Computed values

hexagonal ThCo₂Ir₃ in P6/mmm, hexagonal
functional: r²SCAN
net magnetic moment μ: 0.0 Bohr magnetons per atom

NdGaSb2 in I-42d
functional: r²SCAN
remark: 4f moments left out
net magnetic moment μ: 0.0 Bohr magnetons per atom

rhombohedral Li₃Pd₂ in R3̄m, rhombohedral
functional: GGA-PBEsol
net magnetic moment μ: 0.0 Bohr magnetons per atom

BaPd3Zn2 in Cmmm
functional: r²SCAN
net magnetic moment μ: 0.0 Bohr magnetons per atom

Eu3MgSi2O8 in P21/c
functional: r²SCAN
remark: the magnetic order is undecided
net magnetic moment μ: 1.5 Bohr magnetons per atom

rhombohedral Ca₃SnO in R3̄m, rhombohedral
functional: HSE
net magnetic moment μ: 0.0 Bohr magnetons per atom

TaSeS3 in P-1
functional: r2SCAN+rVV10
net magnetic moment μ: 0.0 Bohr magnetons per atom

TaNb4Sb2Te2 in C2/m
functional: r2SCAN+rVV10
net magnetic moment μ: 0.0 Bohr magnetons per atom

trigonal SrMg₂P₂ in P3̄m1, trigonal
functional: r²SCAN
net magnetic moment μ: 0.0 Bohr magnetons per atom

orthorhombic PbIBr in Aem2, orthorhombic
functional: rev-vdW-DF2
net magnetic moment μ: 0.0 Bohr magnetons per atom

orthorhombic Ta₂NbMoAs₄ in Pmm2, orthorhombic
functional: rev-vdW-DF2
net magnetic moment μ: 0.0 Bohr magnetons per atom

tetragonal NaBeAs₂ in P4/nmm, tetragonal
functional: r2SCAN+rVV10
net magnetic moment μ: 0.0 Bohr magnetons per atom

tetragonal LiInO₂
functional: HSE
net magnetic moment μ: 0.0 Bohr magnetons per atom

rhombohedral TlLu(SO₄)₂ in R3̄, rhombohedral
functional: r2SCAN+rVV10
net magnetic moment μ: 0.0 Bohr magnetons per atom

hexagonal LuCuSn in P6₃mc, hexagonal
functional: r²SCAN
net magnetic moment μ: 0.0 Bohr magnetons per atom

KNi3HgS2 in R-3m
functional: r²SCAN
remark: the magnetic order is undecided
net magnetic moment μ: 0.0 Bohr magnetons per atom

Zr4Ni4Sn3Sb in P-43m
functional: r²SCAN
net magnetic moment μ: 0.0 Bohr magnetons per atom

monoclinic V₂Mo₂O₁₁ in C2/m, monoclinic
functional: r2SCAN+rVV10
net magnetic moment μ: 0.0 Bohr magnetons per atom

hexagonal Li₂PdN in P6/mmm, hexagonal
functional: r²SCAN
net magnetic moment μ: 0.0 Bohr magnetons per atom

hexagonal BaAuBi in P6₃/mmc, hexagonal
functional: r2SCAN+rVV10
net magnetic moment μ: 0.0 Bohr magnetons per atom

OsSbAs in Pmn21
functional: r²SCAN
net magnetic moment μ: 0.0 Bohr magnetons per atom

rhombohedral NiF₃ in R3̄, rhombohedral
functional: r²SCAN
net magnetic moment μ: 0.2 Bohr magnetons per atom

tetragonal BaNd₂ZnO₅ in I4/mcm, tetragonal
functional: r²SCAN
remark: 4f moments left out
net magnetic moment μ: 0.0 Bohr magnetons per atom

rhombohedral BaCaTe₂S₆ in R3, rhombohedral
functional: r2SCAN+rVV10
net magnetic moment μ: 0.0 Bohr magnetons per atom